First-principles data

formula	case	theory	remark	result
amorphous Si3N4 surface with 4.3 NH2 nm⁻² and 4.3 NH nm⁻²	reaction C3H4F3S* → C3H3F3 + S* + H* at a full inhibitor layer of CF3C2H4SH (bound by CF3C2H4SH + NH2* → C3H4SF3* + NH3; 3.4 per nm²), in-plane cell area 1.16 nm²	r2SCAN+rVV10	its edge-sharing tetrahedra may be unusually reactive; one patch of a glass that a learned potential made; the slab has a lower form	d(H–N) of the new bond in the product 1.02 Å
oxygen at the asymmetric (10 -9 -1 7)/(5 -11 6 7) grain boundary with 22° misorientation in hexagonal close-packed ruthenium	lowest arrangement found, 1.69 solute atoms per nm²	r2SCAN meta-GGA	the solute changed the boundary's structure	nearest-neighbour O–Ru spacing (minimum) 1.93 Å; Bader charge averaged over the oxygen impurity atoms -0.96 e; average Voronoi volume of the O solute atoms 12.1 Å^3
AlCl3 adsorbed on bare zinc-blende ZnS(110)	non-dissociative adsorption, θ = 0.82 nm⁻²	r2SCAN+rVV10	this method missed its lab check	adsorption energy E_ads, with ½ E(Al2Cl6) as the adsorbate reference -1.30 eV
free pair of neutral nitrogen and cesium atoms	lowest-energy electronic solution found, classical scattering integral over the repulsive part of the pair potential, N impact on Cs at rest, energy as E_lab	scalar-relativistic r2SCAN	not checked against measurements	Sn at 111 eV 59.6 eV Å²; Sn at 332 eV 105 eV Å²; Sn at 1105 eV 167 eV Å²; Sn at 3316 eV 223 eV Å²
unsupported (112) nanosheet comprising 8 cationic layers of t-ZrO2 (P42/nmc)	indexing cell 3.6 Å × 3.6 Å × 5.2 Å, H2O uptake of 1 per 37 Å² per side	r2SCAN on r2SCAN+rVV10 geometries	the same calculation in r2SCAN+rVV10 missed its lab check; it may have no barrier to the lower form; only metastable	surface formation energy (mean of both faces, relative to the crystal and free H2O at 0 K) 0.70 J m⁻²; adsorption energy per H2O relative to the bare film (negative if favorable) -2.341 eV
AlF* + H* → Al* + HF* on the Mo(110) surface	-	r2SCAN+rVV10//rev-vdW-DF2	this method puts whole depositions too far uphill	ΔE_rxn (species adsorbed separately) 2.50 eV
one Sr atom on free-standing graphene with a divacancy whose 4 rim atoms are replaced by O	-	HSE06+rVV10 on r2SCAN+rVV10 geometries	the same calculation in r2SCAN+rVV10 missed its lab check; the highest hop lies on one face, not in the crossing	transition-state energy for penetration relative to the free atom -0.70 eV; transition-state energy of through-layer migration, adatom on the pristine layer as reference 0.32 eV
slab of Ti-terminated rocksalt TiN(111) (7 atomic layers) sandwiched between two C11b WSi2(110) electrodes	layers given from bottom to top, coincidence supercell of 3:7:3 surface cells, strain ≤ 1%, close-packed directions rotated by 19° then 19° from one crystal to the next	RPBE	the same calculation in r2SCAN missed its lab check; an idealized interface	work of adhesion at the upper TiN/WSi2 interface 3.98 J m⁻²
gaseous GeH2I2⁺	doublet, rearranged, cation of: diiodogermane	ωB97X-D3(BJ)	-	Hirshfeld charge q(Ge) 0.40 e; Hirshfeld net atomic charge on each hydrogen 0.02 e; Hirshfeld net atomic charge on each iodine 0.28 e; net Hirshfeld spin population at the Ge site 0.01; per-atom H Hirshfeld spin population 0.00; per-atom I Hirshfeld spin population 0.50
amorphous Ga-Zn mixed oxide with a molar Ga-to-Zn ratio of 1:2	H atom (neighbours Ga at 1.55 Å (which has 3 O); nearest O at 2.74 and 2.85 Å) at an O vacancy holding one H (charge 0; as H on metal; the missing O was bonded to 2 Ga and 2 Zn; nearest metals Ga at 1.8 Å, Zn at 2.6 Å, Zn at 2.8 Å, Zn at 3.3 Å and Ga at 3.4 Å)	LAK on r2SCAN geometries	a learned potential made the glass; this form is never the stable one in HSE06	integrated s spin density within the atom's PAW sphere 0.002 electrons
the reaction CH2C(CH2)C(CH2)CH2* → CH2C(CH)C(CH2)CH2* + H* on Al-terminated RuAl(100)	-	RPBE//rev-vdW-DF2	-	transition-state energy relative to the adsorbed reactant 1.95 eV
the gas-phase reaction SiH3(CH2tBu) → SiH2 + neopentane	-	PBE0-D3(BJ)	-	absolute wavenumber of the transition state's imaginary normal mode 1186 1/cm; Si-H distance of the breaking bond at the TS 1.501 Å; Si-C distance of the breaking bond at the TS 2.266 Å; dTS(C-H), forming bond 1.575 Å
a-SiO2 with a surface OH coverage of 4.1 per nm²	reaction [CH3O3S]* + MoCl5 → Cl* + [CH3O3S]MoCl4 at a full inhibitor layer of methanesulfonic acid (bound by MeSO3H + OH* → CH3SO3* + H2O; 3.4 per nm²), less one molecule per cell,, at a gas pressure of 10 Pa, in a 1.45 nm² simulation cell	transition-state theory on rev-vdW-DF2//r2SCAN+rVV10	not checked against measurements; a higher saddle may lie on the way; from a constrained structure, not a true saddle; one patch of a glass that a learned potential made; the slab has a lower form; with estimated vibrations	log10 of the net rate per site in s⁻¹ at 250 °C, ignoring competing reactions -6.0; log10 of the net rate per site in s⁻¹ at 400 °C, ignoring competing reactions -4.9; log10 of the net rate per site in s⁻¹ at 550 °C, ignoring competing reactions -4.2
reduced-density amorphous InGaZnO4 (ρ = 5.24 g cm⁻³)	Ga atom (bonded to 4 O at 1.82 to 1.88 Å) (the lower in coupling of 2 such), non-defective cell, melt-quench realization 3	r2SCAN meta-GGA	such values missed their lab check; a learned potential made the glass	⁷¹Ga quadrupolar coupling constant C_Q 14.3 MHz; quadrupolar asymmetry parameter ηQ 0.48
an adatom of Ru on free-standing monolayer h-BN	-	HSE06 hybrid DFT	such sites, shapes and spins missed their lab check	nearest-neighbor distance of the Ru atom (to B) in the -1 charge state 2.28 Å; Bader (QTAIM) charge of the Ru atom, q = -1 -0.37 e
ligand exchange [MoO2Cl(OH)(H2O)2] + Cl⁻ + H⁺ ⇌ [MoO2Cl2(H2O)2] + H2O in water	-	r2SCAN-D4/SMD//B3LYP-D4 with 12 explicit outer waters	not checked against measurements, and ωB97M-V/SMD's mean absolute error on binding constants is 1.8 log units	log K at 25 °C -9.5